Calculated properties

CsHSe (P21/m) by r²SCAN -> unit cell dimension a 4.952 Å, lattice constant b 5.662 Å, c-axis lattice parameter 7.520 Å, volumetric mass density 3.436 g/cm^3, nearest-neighbor distance averaged over all atoms 2.090 Å, average distance between each Se atom and its closest neighbour 1.468 Å
TlKSrO2 (C2/m) by vdW-DF-C09 -> harmonic mean of the directional hole effective masses 1.595 m_0, enthalpy of mixing ΔH_mix from the R-3m end members SrTl2O2 and SrK2O2 -134.0 meV per atom
Co2Ru2YLaB4 (C222), under uniaxial strain of -0.75% in the [100] direction by r²SCAN+SOC -> mean atomic volume 14 Å^3/atom
Al2CdSeTe3 (P1), under uniaxial strain of -1.5% in the [010] direction by PET-OMat-S (machine-learned potential) -> elastic strain energy 0.641 meV per atom, σ (uniaxial, tension positive) -0.411 GPa
AlPdYSi2 (I-4m2) by HSE -> DOS within ~0.2 eV of EF 0.255 states/eV per atom
AlGa2NSb2 (I-4m2) by r²SCAN -> DOS within ~0.2 eV of EF 0.352 states/eV per atom
AlNbSc2C (P4/mmm), in the unit cell of Sc2ZrAlC by MS1 -> DOS within ~0.2 eV of EF 0.567 states/eV per atom
CuAuY (I4mm) by PET-OMAD-S (machine-learned potential) (remark: without LO-TO splitting) -> maximum zone-center phonon frequency (no LO-TO splitting) 194 cm-1
ordered Si0.25Ge0.75 (R-3m) by MACE-MPA-0 (machine-learned potential) -> min. optical phonon freq. at Γ (imag. as negative) 57.99 cm-1
PtRu (P-3m1), in the unit cell of RuNi by r²SCAN -> computed E_gap 0.0 eV
dibarium stannate (Ba2SnO4) (Pbam) by r²SCAN (remark: without LO-TO splitting) -> maximum zone-center phonon frequency (no LO-TO splitting) 585 cm-1
AgCuIn2Se2Te2 (C2) by r²SCAN -> formation energy -0.4 eV per atom
GaAg2Sr (R-3m), under uniaxial strain of -1.6% in the [1-100] direction by HSE (remark: without LO-TO splitting) -> maximum zone-center phonon frequency (no LO-TO splitting) 177 cm-1
Cs2TeS2 (Cmc21) by PET-OMat-S (machine-learned potential) -> formation energy -0.9 eV per atom
CuAu2SbSe4 (I-42m), at 2 GPa by r²SCAN+SOC -> mean atomic volume 25 Å^3/atom
ordered AlAs0.5Sb0.5 (R3m), under uniaxial strain of +1% in the [11-20] direction by LAK -> elastic strain energy 0.830 meV per atom, σ (uniaxial, tension positive) 0.982 GPa